Calculated properties

HSE06+rVV10 on r2SCAN+rVV10 geometries gives one Hf adatom on free-standing graphene with a V2(H)4 divacancy, i.e. one H bonded to each of the 4 rim atoms (remark: not checked against measurements; leaving the opening costs more) a barrier to pass through the sheet from where it lands of 1.37 eV.